LAK predicts that an O vacancy in a stack of monoclinic HfO$_2$(001) sandwiched between TiN(111) electrodes (interface #1, 7.4 Å from the electrode's outermost atomic layer, in the monoclinic phase of HfO$_2$, CN = 3 (Hf), 6.3×10¹³/cm²) (remark: one site in one model; not checked against measurements) has a formation energy at the electrode's Fermi level (against O2 molecules) of 6.71 eV, a scavenging energy to move this site's O into the electrode (negative if favourable) (on an inner site of the electrode's N, which is pushed towards the interface or into it) of 6.83 eV, a scavenging energy to move this site's O into the electrode (negative if favourable) (in a vacancy of N that the electrode already has) of 2.01 eV and an energy to move this site's O to the nearer interface (negative if favourable) of 1.56 eV.